First-principles data

an unsupported (101) nanosheet comprising 5 cationic layers of t-Hf0.5Zr0.5O2 (P42/nmc) (indices defined for lattice constants 3.6, 3.6, 5.2 Å, hafnium and zirconium occupying alternate planes, double-sided adsorption with 5 H2O per side in a 45 Å² cell) was studied in r2SCAN+rVV10 (remark: not checked against measurements; some molecules are loosely bound and turn easily; sensitive to the arrangement of H), where its (d_1,2 − d_bulk)/d_bulk for cation planes numbered from the face with higher E_vac equals 1.9 %, its (d_2,3 − d_bulk)/d_bulk for cation planes numbered from the face with higher E_vac equals 1.0 %, its (d_3,4 − d_bulk)/d_bulk for cation planes numbered from the face with higher E_vac equals 0.7 % and its (d_4,5 − d_bulk)/d_bulk for cation planes numbered from the face with higher E_vac equals 1.2 %.
a free-standing slab model of the (110) surface of polar orthorhombic Pmn2_1 HfO2 containing 5 cation layers (2 O removed from each face of the 47 Å² slab cell with 2 F added for each one, indexed using cell edges of 3.4, 5.1 and 3.8 Å) was studied in r2SCAN+rVV10 (remark: not checked against measurements), where its Δd_1,2/d_bulk (cation layers counted from the surface, average of both surfaces) equals 0.5 % and its Δd_2,3/d_bulk (cation layers counted from the surface, average of both surfaces) equals 0.3 %.
Within r2SCAN+rVV10, a slab model of the monoclinic ZrO2 (001) surface (P21/c, free-standing, 6 cation layers) (1 O adsorbed as peroxide per 27 Å² cell on each surface) (remark: not checked against measurements) is found to have a Δd_1,2/d_bulk (cation layers counted from the surface, average of both surfaces) of 1.0 %, a Δd_2,3/d_bulk (cation layers counted from the surface, average of both surfaces) of 1.4 % and a Δd_3,4/d_bulk (cation layers counted from the surface, average of both surfaces) of 1.2 %.